monoclinic HfCu₂Au₈ [C2/m] | r2SCAN | states at the Fermi level 0.24 per eV per atom
hexagonal Ti₆PdAs₂ [P6̄2m] | r2SCAN | states at the Fermi level 0.81 per eV per atom
triclinic Rh₅Pt₇ [P1̄] | r2SCAN | states at the Fermi level 1.46 per eV per atom
tetragonal In₉Sn₂Bi [P4/mmm] | r2SCAN | states at the Fermi level 0.44 per eV per atom
orthorhombic CaCo₂AsN [Cmcm] | r2SCAN | states at the Fermi level 0.60 per eV per atom
tetragonal Li₅Hg₄Pb [P4/mmm] | r2SCAN | states at the Fermi level 0.30 per eV per atom
monoclinic PdTe₂Se₂ [C2/m] | r²SCAN+rVV10 | states at the Fermi level 0.37 per eV per atom
rhombohedral SrMg₄AgZn₂ [R3̄m] | r2SCAN | states at the Fermi level 0.42 per eV per atom